Calculated properties

Compound & Symmetry & Case & Functional & Remark & ΔE$_f$ [eV] \\
\hline
cubic MgNi$_2$Al & Fm$\bar{3}$m, #225 & C$_\text{i}^{0}$, 32-atom supercell, referenced to the pure elements & HSE06 & doubtful: it includes the strain energy of another functional's geometry & 2.2 \\
trigonal CdHg$_2$Te$_3$ & P3m1, #156 & v$_\text{Cd}^{0}$ (site 1 of 2), 36-atom supercell, referenced to the pure elements & r2SCAN & doubtful & 2.5 \\
In4P3Sb & R3m & neutral Sb vacancy, 32-atom cell, from the pure elements & r2SCAN & doubtful & 1.8 \\
rhombohedral PtBi$_2$Se & R$\bar{3}$m, #166 & v$_\text{Bi}^{0}$, 28-atom supercell, referenced to the pure elements & r2SCAN & - & 1.6 \\
orthorhombic Ru$_2$Co$_3$NiAl$_6$ & Pmmm, #47 & C$_\text{i}^{0}$, 24-atom supercell, referenced to the pure elements & BEEF-vdW & doubtful: it includes the strain energy of another functional's geometry & 3.2 \\
trigonal BaLaAl$_2$Ge$_2$ & P$\bar{3}$m1, #164 & v$_\text{Al}^{0}$, 54-atom supercell, referenced to the pure elements & PET-MAD-S 1.6 (machine-learned potential) & - & 0.7 \\
hexagonal LaPt$_6$Ga$_4$ & P$\bar{6}$m2, #187 & La$_\text{Ga}^{0}$ (9-fold site), 33-atom supercell, referenced to the pure elements & r2SCAN+SOC & doubtful: it includes the strain energy of another functional's geometry & 1.3 \\
monoclinic Li$_3$HTeO$_4$ & P2$_1$/m, #11 & v$_\text{O}^{0}$ (next to 1 H), 36-atom supercell, referenced to the pure elements & SevenNet-0+D3(BJ) (machine-learned potential) & - & 4.3 \\
hexagonal HfIr$_3$B$_4$ & P6$_3$/m, #176 & Hf$_\text{Ir}^{0}$, 32-atom supercell, referenced to the pure elements & HSE06 & doubtful: it includes the strain energy of another functional's geometry & 0.6 \\
SrLaAuSTe2 & Cmcm & neutral La-on-Au antisite, 36-atom cell, from the pure elements & HSE06 & doubtful: it includes the strain energy of another functional's geometry & -0.2 \\
Hf5IrNi2 & Fmmm & neutral Ni-on-Hf antisite (15-fold site), 32-atom cell, from the pure elements & LDA & doubtful: it includes the strain energy of another functional's geometry & 1.4 \\
Y8SiBi3Te4 & R-3m & neutral Y-on-Te antisite (site 1 of 2), 32-atom cell, from the pure elements & HSE06 & doubtful: it includes the strain energy of another functional's geometry & 5.5 \\
rhombohedral Ti$_3$VTe$_6$ & R$\bar{3}$, #148 & neutral vanadium antisite on the titanium site (6-fold site), 30-atom supercell, referenced to the pure elements & MACE-MPA-0 (machine-learned potential) & - & 1.1 \\
tetragonal CaMg$_2$Cu$_4$ & I4/mmm, #139 & v$_\text{Cu}^{0}$, 28-atom supercell, referenced to the pure elements & HSE06 & doubtful: it includes the strain energy of another functional's geometry & 0.6 \\
orthorhombic Ca$_5$MgZn$_2$ & Fmmm, #69 & Zn$_\text{i}^{0}$, 32-atom supercell, referenced to the pure elements & r2SCAN & - & 0.1 \\
Fe7NiB4 & Amm2 & neutral Fe vacancy (site 2 of 5), 36-atom cell, from the pure elements & PBEsol & - & 2.3 \\
tetragonal RhPd$_2$In$_4$ & I4/mmm, #139 & C$_\text{i}^{0}$, 28-atom supercell, referenced to the pure elements & PBEsol & - & 4.0 \\
rhombohedral CeC$_3$O$_6$H$_3$ & R3m, #160 & v$_\text{O}^{0}$ (3-fold site), 26-atom supercell, referenced to the pure elements & MACE-MPA-0 (machine-learned potential) & - & 5.0 \\
triclinic Sb$_6$S$_2$Se$_2$Te$_5$ & P$\bar{1}$, #2 & Sb$_\text{Se}^{0}$, 30-atom supercell, referenced to the pure elements & LDA & doubtful: it includes the strain energy of another functional's geometry & 1.1 \\
hexagonal Ta$_4$C$_2$SiGe & P$\bar{6}$m2, #187 & Ge$_\text{Si}^{0}$, 32-atom supercell, referenced to the pure elements & MACE-MPA-0 (machine-learned potential) & - & 0.1 \\
tetragonal Si$_7$C & I$\bar{4}$2m, #121 & C$_\text{i}^{0}$, supercell of 32 atoms, under silicon-rich conditions & PBEsol & - & 1.9 \\
orthorhombic Nb$_2$WMoSi$_8$ & Cmm2, #35 & H$_\text{i}^{0}$, 36-atom supercell, referenced to the pure elements & PBEsol & - & 0.3 \\
monoclinic Zr$_2$Sn$_3$Se$_{10}$ & C2/m, #12 & v$_\text{Sn}^{0}$ (site 2 of 2), 30-atom supercell, referenced to the pure elements & HSE06+D3(BJ) & doubtful: it includes the strain energy of another functional's geometry & 3.4 \\
Ta3V4Sn & P4/mmm & neutral Ta vacancy (site 3 of 3), 32-atom cell, from the pure elements & LDA & doubtful: it includes the strain energy of another functional's geometry & 3.7 \\